crystal	space group	case	method	remark	result
Lu2ReC2	Pnma	r2SCAN-optimized geometry with lattice parameters b < a < c	PBEsol + Boltzmann transport with a constant mean free path	the same calculation in r2SCAN missed its lab check	low-field Hall coefficient R_0 for H ∥ a at T = 295 K -3.02 ×10⁻¹⁰ m³/C; weak-field ordinary Hall coefficient at 295 K with the magnetic field along the b axis 14.2 ×10⁻¹⁰ m³/C; low-field ordinary Hall coefficient R_H at 295 K for B ∥ c -1.80 ×10⁻¹⁰ m³/C; ordinary Hall coefficient R_0 in the weak-field limit at 295 K, averaged over directions (negative for electron-like carriers) 3.11 ×10⁻¹⁰ m³/C
HfRh3	Pm-3m	r2SCAN structure	r²SCAN + spin-orbit coupling + Boltzmann transport with a constant mean free path	the same calculation in r2SCAN missed its lab check	low-field Hall coefficient R_0 at T = 295 K 1.41 ×10⁻¹⁰ m³/C
rhombohedral Ni3Se2	-	structure optimized with r2SCAN	LAK + Boltzmann transport with a constant mean free path	the same calculation in r2SCAN missed its lab check	low-field Hall coefficient R_0 for H ∥ a at T = 295 K -1.22 ×10⁻¹⁰ m³/C; low-field ordinary Hall coefficient R_H at 295 K for B ∥ c -1.41 ×10⁻¹⁰ m³/C; ordinary Hall coefficient R_0 in the weak-field limit at 295 K, averaged over directions (negative for electron-like carriers) -1.28 ×10⁻¹⁰ m³/C
L10 PdCd	-	-	r²SCAN + Boltzmann transport with electron-phonon scattering	this method missed its lab check on Hall coefficients for a constant mean free path; the functionals disagree on the Hall coefficient's sign	low-field Hall coefficient R_0 for H ∥ a at T = 295 K -0.372 ×10⁻¹⁰ m³/C; low-field ordinary Hall coefficient R_H at 295 K for B ∥ c 0.714 ×10⁻¹⁰ m³/C; ordinary Hall coefficient R_0 in the weak-field limit at 295 K, averaged over directions (negative for electron-like carriers) -0.010 ×10⁻¹⁰ m³/C
Pt5AlP	P4/mmm	structure optimized with r2SCAN	r²SCAN + spin-orbit coupling + Boltzmann transport with a constant mean free path	the same calculation in r2SCAN missed its lab check; a component's sign depends on the scattering that is assumed	low-field Hall coefficient R_0 for H ∥ a at T = 295 K -0.592 ×10⁻¹⁰ m³/C; low-field ordinary Hall coefficient R_H at 295 K for B ∥ c 0.843 ×10⁻¹⁰ m³/C; ordinary Hall coefficient R_0 in the weak-field limit at 295 K, averaged over directions (negative for electron-like carriers) -0.114 ×10⁻¹⁰ m³/C
CsCl-type NiBe	-	structure optimized with r2SCAN	HSE06 + Boltzmann transport with a constant mean free path	the same calculation in r2SCAN missed its lab check; the lattice has imaginary phonons at 295 K in one or more functionals; the mean Hall coefficient's sign depends on the scattering that is assumed	low-field Hall coefficient R_0 at T = 295 K -1.05 ×10⁻¹⁰ m³/C
BaMg2Sn2	P4/nmm	r2SCAN structure	HSE06 + Boltzmann transport with a constant relaxation time	the same calculation in r2SCAN missed its lab check on Hall coefficients for a constant mean free path; a component's sign depends on the scattering that is assumed; may not be converged; so anisotropic that a polycrystal's value can lie far from the mean	low-field Hall coefficient R_0 for H ∥ a at T = 295 K 13.8 ×10⁻¹⁰ m³/C; low-field ordinary Hall coefficient R_H at 295 K for B ∥ c -0.409 ×10⁻¹⁰ m³/C; ordinary Hall coefficient R_0 in the weak-field limit at 295 K, averaged over directions (negative for electron-like carriers) 9.05 ×10⁻¹⁰ m³/C
ScFeB4	Pbam	r2SCAN-optimized geometry with lattice parameters c < a < b	LAK + Boltzmann transport with a constant relaxation time	the same calculation in r2SCAN missed its lab check on Hall coefficients for a constant mean free path; a component's sign depends on the scattering that is assumed	low-field Hall coefficient R_0 for H ∥ a at T = 295 K -1.75 ×10⁻¹⁰ m³/C; weak-field ordinary Hall coefficient at 295 K with the magnetic field along the b axis 0.023 ×10⁻¹⁰ m³/C; low-field ordinary Hall coefficient R_H at 295 K for B ∥ c -14.3 ×10⁻¹⁰ m³/C; ordinary Hall coefficient R_0 in the weak-field limit at 295 K, averaged over directions (negative for electron-like carriers) -5.35 ×10⁻¹⁰ m³/C
LaRu2Al2B	P4/mmm	structure optimized with r2SCAN	r²SCAN + spin-orbit coupling + Boltzmann transport with a constant relaxation time	the same calculation in r2SCAN missed its lab check on Hall coefficients for a constant mean free path	low-field Hall coefficient R_0 for H ∥ a at T = 295 K 8.23 ×10⁻¹⁰ m³/C; low-field ordinary Hall coefficient R_H at 295 K for B ∥ c 2.71 ×10⁻¹⁰ m³/C; ordinary Hall coefficient R_0 in the weak-field limit at 295 K, averaged over directions (negative for electron-like carriers) 6.39 ×10⁻¹⁰ m³/C
PtPb4	P4/nbm	structure optimized with r2SCAN	r²SCAN + Boltzmann transport with a constant mean free path	this method missed its lab check; the mean Hall coefficient's sign depends on the scattering that is assumed	low-field Hall coefficient R_0 for H ∥ a at T = 295 K -2.27 ×10⁻¹⁰ m³/C; low-field ordinary Hall coefficient R_H at 295 K for B ∥ c -4.63 ×10⁻¹⁰ m³/C; ordinary Hall coefficient R_0 in the weak-field limit at 295 K, averaged over directions (negative for electron-like carriers) -3.06 ×10⁻¹⁰ m³/C
α-Al	-	structure optimized with r2SCAN	HSE06 + Boltzmann transport with a constant mean free path	the same calculation in r2SCAN missed its lab check	low-field Hall coefficient R_0 at T = 295 K -0.413 ×10⁻¹⁰ m³/C
alpha-PdBi2	-	structure optimized with r2SCAN, axes chosen so that a > c > b	LAK + Boltzmann transport with a constant relaxation time	the same calculation in r2SCAN missed its lab check on Hall coefficients for a constant mean free path	ordinary Hall coefficient R_0 in the weak-field limit at 295 K, averaged over directions (negative for electron-like carriers) 2.68 ×10⁻¹⁰ m³/C